[HSE06 ΔSCF on r2SCAN geometries] alpha-aluminum(III) oxide (R-3c, #167), C substitutional on O neighboring a H interstitial defect, charge -1, atom: Al with 5 O at 1.87 to 2.09 Å and 1 C at 1.88 Å, 1.9 Å from the defect (remark: such values missed their lab check, which had only other elements): Al 2p binding energy shift with respect to the pristine bulk = -1.57 eV